Simulation summary

Within RPBE//rev-vdW-DF2, the reaction Ni(CO)3* → Ni(CO)2* + CO* on Ni-terminated δ-Ni2Si(100) (axes b < a < c) is found to have an activation barrier relative to the adsorbed reactant of 0.28 eV. Within rev-vdW-DF2, HCN* ⟶ CN* + H* at the Si-terminated (011) facet of PtSi (lattice constants b < a < c) (remark: this method missed its lab check; the saddle is mainly another motion than the bond's breaking) is found to have an activation barrier relative to the adsorbed reactant of 0.80 eV and a transition-state energy referenced to the vapor-phase reactant of -0.36 eV. Within rev-vdW-DF2, the reaction (EtCp)* → cyclo[C(CHCH3)CHCHCHCH]* + H* on Al/Ni-terminated NiAl(110) (remark: this method missed its lab check) is found to have an activation barrier relative to the adsorbed reactant of 0.80 eV. ring opening of adsorbed cyclo[CCCHCHCHCH] to CCHCHCHCHC* on Ir(111) was studied in optB88-vdW//rev-vdW-DF2 (remark: the same calculation in rev-vdW-DF2 missed its lab check), where its activation barrier relative to the adsorbed reactant equals 1.08 eV. Within RPBE//rev-vdW-DF2, the reaction Al(C2H5)* → Al* + C2H5* on Al/Sc-terminated Al3Sc(111) precovered with 13.8 Al per nm² (slab cell with a surface area of 1.16 nm²) (remark: the saddle has no imaginary mode on a rigid slab) is found to have an activation barrier relative to the adsorbed reactant of 0.92 eV, a reverse activation barrier from the separately adsorbed products of 0.34 eV and a ΔETS relative to the clean surface (gas-phase reference for both) of -0.16 eV. Within optB88-vdW//rev-vdW-DF2, the reaction Ti(N(CH3)2)3(Cp)* → Ti(cyclo[CCHCHCHCH])(N(CH3)2)3* + H* on Si-terminated TiSi(210) (axes b < c < a) (remark: the same calculation in rev-vdW-DF2 missed its lab check; the barrier may be too low, as DFT didn't follow the whole path) is found to have an activation barrier relative to the adsorbed reactant of 0.58 eV and a transition-state energy referenced to the vapor-phase reactant of -0.76 eV. the rearrangement of Ti(NH2)Cl3* into Ti(HCl)(NH)Cl2* on the N/Ti termination of TiN(100) was studied in RPBE//rev-vdW-DF2, where its activation barrier relative to the adsorbed reactant equals 2.36 eV. the dissociation of adsorbed RhCl(CO)2 into adsorbed Rh(CO)2 and Cl on H-precovered Rh(111) (11.9 H atoms per nm²) (slab cell with a surface area of 1.01 nm²) was studied in optB88-vdW//rev-vdW-DF2 (remark: the same calculation in rev-vdW-DF2 missed its lab check on clean surfaces' barriers), where its activation barrier relative to the adsorbed reactant equals 0.32 eV, its transition-state energy referenced to the vapor-phase reactant equals -2.46 eV and its ΔETS relative to the clean surface (gas-phase reference for both) equals 0.84 eV. the reaction Ru(EtCp)(dmpd)* → Ru(CH3C(CH)CHC(CH2)CH3)(EtCp)* + H* on Ru(0001) precovered with 0.6 (EtCp) per nm² (1.59 nm² cell, dmpd: 2,4-dimethylpentadienyl) was studied in rev-vdW-DF2 (remark: this method missed its lab check on clean surfaces' barriers), where its activation barrier relative to the adsorbed reactant equals 0.38 eV and its ΔETS relative to the clean surface (gas-phase reference for both) equals 0.23 eV. Within r²SCAN+rVV10//rev-vdW-DF2, the reaction SiBrCl3* → SiBrCl2* + Cl* on Si-terminated NbSi2(10-12) (remark: the same calculation in rev-vdW-DF2 missed its lab check) is found to have an activation barrier relative to the adsorbed reactant of 0.50 eV and a transition-state energy referenced to the vapor-phase reactant of 0.05 eV. Within RPBE//rev-vdW-DF2, the surface reaction W(CH3)_ads → W(CH2)_ads + H_ads on single-crystal W(110) is found to have an activation barrier relative to the adsorbed reactant of 0.70 eV. Within rev-vdW-DF2, the reaction SiH3SiH2SiH2* → SiH3SiH2* + SiH2* on Ru/Si-terminated CsCl-type RuSi(110) (remark: this method missed its lab check; an adsorbate has partly split; the barrier may be too low, as DFT didn't follow the whole path) is found to have an activation barrier relative to the adsorbed reactant of 0.81 eV. the reaction Mo(PhEt)2* → Mo(PhEt)* + PhEt* on Mo(110) (PhEt: ethylbenzene) was studied in r²SCAN+rVV10//rev-vdW-DF2 (remark: the same calculation in rev-vdW-DF2 missed its lab check; the path may rise further; only an estimate, as no saddle converged), where its activation barrier relative to the adsorbed reactant equals 1.04 eV and its transition-state energy referenced to the vapor-phase reactant equals -1.48 eV. Within RPBE//rev-vdW-DF2, formation of cyclo[CH(Si)CHCHCHCH]* and H* from cyclo[CH(SiH)CHCHCHCH]* on the NiSi(111) facet with Ni/Si termination (remark: the saddle is mainly another motion than the bond's breaking) is found to have an activation barrier relative to the adsorbed reactant of 0.51 eV. Within RPBE//rev-vdW-DF2, the reaction RhH(PF3)4* → Rh(PF3)4* + H* on Al/Rh-terminated RhAl(110) (remark: further bonds break past the saddle; the reactant is unbound in this method, so this means little) is found to have an activation barrier relative to the adsorbed reactant of 0.84 eV. the surface reaction N(CH3)3_ads → CH3N(CH2)CH3_ads + H_ads on single-crystal Cu(111) was studied in RPBE//rev-vdW-DF2 (remark: the reactant is unbound in this method, so this means little), where its activation barrier relative to the adsorbed reactant equals 0.98 eV. Within rev-vdW-DF2, the reaction CH3CH2CH2* → CH3CHCH2* + H* on Al-terminated RuAl(100) (remark: this method missed its lab check) is found to have an activation barrier relative to the adsorbed reactant of 1.04 eV. Within optB88-vdW//rev-vdW-DF2, the reaction CHCHCHCH* → CHCHCHC* + H* on Si-terminated C54-TiSi2(111) (remark: the same calculation in rev-vdW-DF2 missed its lab check) is found to have an activation barrier relative to the adsorbed reactant of 1.21 eV. CH3NCH* → CH2NCH* + H* on the Si-terminated TaSi2(10-12) surface was studied in rev-vdW-DF2 (remark: this method missed its lab check), where its activation barrier relative to the adsorbed reactant equals 1.24 eV. Within rev-vdW-DF2, the reaction cyclo[CH(SiI)CHCHCHCH]* → (Cp)* + SiI* on Co/Si-terminated CoSi(100) (remark: this method missed its lab check) is found to have an activation barrier relative to the adsorbed reactant of 0.87 eV. the reaction Cu(hfac)2* → Cu(CF3C(O)CC(CF3)O)(hfac)* + H* on Al-terminated θ-CuAl2(001) precovered with 3.8 CH3 per nm² (1.83 nm² cell, hfac: hexafluoroacetylacetonate) was studied in rev-vdW-DF2 (remark: this method missed its lab check on clean surfaces' barriers; the surface itself rearranges; it may split as it lands; the search may have missed a lower arrangement of the layer), where its activation barrier relative to the adsorbed reactant equals 2.49 eV. Within optB88-vdW//rev-vdW-DF2, the reaction cyclo[C(CCH3)CCHCHCH]* → cyclo[CCCHCHCH]* + CH3C* on Si-terminated CoSi2(111) (remark: the same calculation in rev-vdW-DF2 missed its lab check) is found to have an activation barrier relative to the adsorbed reactant of 1.25 eV. *Mo(NH)F4 → *MoF4 + *NH on β-Mo2N(001) (Mo/N-terminated) was studied in rev-vdW-DF2 (remark: this method missed its lab check), where its activation barrier relative to the adsorbed reactant equals 1.54 eV. the surface reaction Ti(CH3)Cl3* → Ti(CH2)Cl3* + H* on the Al-terminated γ-TiAl(110) surface was studied in r²SCAN+rVV10//rev-vdW-DF2 (remark: the same calculation in rev-vdW-DF2 missed its lab check; the slab's lower magnetic state isn't used), where its activation barrier relative to the adsorbed reactant equals 1.47 eV and its transition-state energy referenced to the vapor-phase reactant equals -1.04 eV.